Simulation summary

Within r²SCAN, MoNi (P4/nmm) is found to have a density of states N(E) averaged over approximately EF ± 0.2 eV of 1.159 states/eV per atom and an average Fermi velocity of 2.185 10⁵ m/s.
Within r²SCAN+rVV10, Cd2Sn2BiAs3 (C2) is found to have a volume of 30.0 Å3/atom.
ordered Sn0.75Ge0.25Se (Cm) was studied in PBEsol, where its lowest zone-center optical phonon frequency (negative if imaginary) equals 19.59 1/cm.
Sr2SiO4 (strontium orthosilicate) (I4/mmm) was studied in r²SCAN, where its ε(0) equals 17.4.
KCdF2Br (P4/mmm) was studied in PET-MAD-S 1.6 (machine-learned potential), where its bulk modulus K equals 47 GPa.
Cd2ZnF6 (P-3m1) was studied in LDA (remark: doubtful: it includes the strain energy of another functional's geometry), where its E_form equals -2.23 eV atom⁻¹.
TaTiMo10 (P-1) was studied in PBEsol, where its density of states N(E) averaged over approximately EF ± 0.4 eV equals 0.543 states/eV per atom, its isotropic shear modulus μ (Hill approximation) equals 117.0 GPa, its polycrystalline Young's modulus (Hill) equals 305.4 GPa, its maximum zone-centre phonon frequency ω_max of the modelled cell equals 287.5 1/cm, its excess enthalpy over a mechanical mixture of C2/m TiMo5 and C2/m TaMo5 equals -1.934 meV atom⁻¹ and its Poisson's ratio (Voigt–Reuss–Hill average) equals 0.305.
Within PBEsol, Pt3Cd (Pm-3m) (remark: without LO-TO splitting) is found to have a highest phonon wavenumber at q = 0 (without LO–TO splitting) of 195 1/cm.
Within PET-OMat-S (machine-learned potential), TaNbAs2 (Pc) is found to have a bulk modulus K of 168 GPa.
ZnY2O4 (Fd-3m) was studied in LDA, where its directionally averaged hole effective mass (harmonic mean) equals 1.017 mₑ.
Within SevenNet-l3i5+D3(BJ) (machine-learned potential), Sr2OsO6 (P-3) (remark: without LO-TO splitting) is found to have a highest phonon wavenumber at q = 0 (without LO–TO splitting) of 758 1/cm.
AgCu8 (I4/mmm) ((001)-plane biaxial strain: +2.4%, cell clamped out of plane) was studied in PET-OMAD-S (machine-learned potential), where its lowest zone-center optical phonon frequency (negative if imaginary) equals 57.23 1/cm.
Within PBEsol, ordered Mg0.2Cd0.8Se (R3m) ((0001)-plane biaxial strain: +2.4%, cell clamped out of plane) is found to have a lowest zone-center optical phonon frequency (negative if imaginary) of 25.69 1/cm.
CsZnAs (P-6m2) was studied in HSE06, where its elastic-constant Debye temperature TD equals 221.6 K.
Within LDA, KInP2S6 (Imm2) is found to have a volume of 22.1 Å3/atom.
TiMo2 (Fmmm) was studied in r²SCAN (remark: without LO-TO splitting), where its highest phonon wavenumber at q = 0 (without LO–TO splitting) equals 246 1/cm.